La2Sc2Sb2P (I4/mmm) by r2SCAN+rVV10 => imaginary dielectric function ε2 (interband only) at 0.5 eV 38, imaginary dielectric function ε2 (interband only) at 0.75 eV 18, imaginary dielectric function ε2 (interband only) at 1 eV 12, imaginary dielectric function ε2 (interband only) at 1.25 eV 12, imaginary dielectric function ε2 (interband only) at 1.5 eV 9.9, imaginary dielectric function ε2 (interband only) at 2 eV 8.5
Y5Ru2Bi (I4/mcm) by r²SCAN => unscreened plasma energy of the conduction electrons 2.43 eV, lowest unscreened intraband plasma energy over electric-field directions 2.32 eV, lowest plasmon frequency 12.17 eV, total solar absorptance of an opaque surface 45 %, visible light transmission (VLT) through a 10 nm film 25 %, spectral width of the hyperbolic regime 0.00 eV